- monoclinic C7H4Br2S in P21/m: SevenNet-0+D3(BJ) (machine-learned potential) (remark: doubtful: it relaxed to a cell whose proportions differ from the given one's by over 8%; without LO-TO splitting) highest-frequency Γ mode without LO–TO splitting 3176 cm⁻¹
- trigonal InGeP in P3m1, -0.75% biaxial strain in the (0001) plane: B1WC computed Eg 0.87 eV
- tetragonal Ti4CuAl in P4/mmm: r²SCAN-L density of electronic states g(E) within roughly 0.2 eV on either side of the Fermi level 0.872 states/eV per atom
- tetragonal TiCo4Al3 in P4/mmm, -1.2% biaxial strain in the (110) plane: DFT (PBEsol) computed Eg 0.00 eV
- orthorhombic Tl3AgH4 in Imm2: PET-OMat-S (machine-learned potential) (remark: without LO-TO splitting) highest-frequency Γ mode without LO–TO splitting 1179 cm⁻¹
- tetragonal Al3MoRu2 in P4/mmm, on the lattice of Ti3MoRu2: r²SCAN+rVV10 density of electronic states g(E) within roughly 0.2 eV on either side of the Fermi level 0.655 states/eV per atom
- wurtzite MgS in P63mc: PET-OMat-S (machine-learned potential) GH 17.74 GPa, Young's modulus (Voigt–Reuss–Hill average) 48.05 GPa, C11 80.34 GPa, C12 45.26 GPa, C13 42.60 GPa, C33 73.76 GPa
- tetragonal Ca2MgHgAs4 in I-4m2, on the lattice of Ba2MgHgAs4: r2SCAN meta-GGA average nearest-neighbor distance 2.947 Å, Ca-site bond length averaged over the 8 nearest neighbours 3.345 Å
- orthorhombic PbCd3SeTe3 in Pmm2: WC electron effective mass m* 0.25 m₀
- monoclinic Mg2Be2Zn3S7 in Cm: r2SCAN meta-GGA electron effective mass m* 0.44 m₀
- CoCuAuNi2 in P4mm: HISS density of electronic states g(E) within roughly 0.2 eV on either side of the Fermi level 0.283 states/eV per atom, spin polarisation near the Fermi level -28.71 %, largest single-site spin moment (m_max) 2.326 μ_B
- TaMoSi2C4 in P3m1: HISS computed Eg 0.00 eV
- tetragonal Sr2Ca2Bi2Se in I4/mmm, at 4 GPa: OFR2 computed Eg 0.79 eV
- tetragonal LuMn2Sn2 in I4/mmm: DFT (PBEsol) (remark: not the ground state) magnetic moment 0.92 μB per atom
- hexagonal ordered Si0.5Sn0.5 in P63mc, +3% biaxial strain in the (0001) plane, other dimensions held: r2SCAN meta-GGA E_strain 23.17 meV per atom, ⟨σ∥⟩ (tension positive) 4.254 GPa
- rhombohedral Al6PAs5 in R3: PBEsol+D3(BJ) computed Eg 1.65 eV